Simulation summary

NbRb2Cl4Br2 (I4/mmm, #139) | vdW-DF-cx | bulk elastic modulus 19 GPa
SrZn2Al5 (Immm) | MACE-MPA-0 (machine-learned potential) | bulk elastic modulus 61 GPa
Zn3CdGe2Pb2As8 (C2) | PET-MAD-S 1.6 (machine-learned potential) | bulk elastic modulus 59 GPa
ReMo3TaS10 (Cm, #8) | PET-MAD-S 1.6+D3(BJ) (machine-learned potential) | bulk elastic modulus 55 GPa
Heusler InPd2Ti | DFT-PBEsol | bulk elastic modulus 163 GPa
Ti3Co2Al3 (P-62m) | DFT-PBEsol | bulk elastic modulus 148 GPa
AlRhCoTi (I-4m2, #119) | DFT-PBEsol | bulk elastic modulus 197 GPa
TiBrCl (Cm, #8) | PET-OMat-S+D3(BJ) (machine-learned potential) | bulk elastic modulus 33 GPa
FrK2As (Fm-3m) | DFT-PBEsol | bulk elastic modulus 15 GPa
SnHgTl2Te4 (I-42m, #121) | DFT (r2SCAN) | bulk elastic modulus 23 GPa
GaIn2AgSc4 (R-3m, #166) | PET-OMAD-S (machine-learned potential) | bulk elastic modulus 76 GPa
TiHfS2Se2 (C2/m, #12) | rVV10 | bulk elastic modulus 38 GPa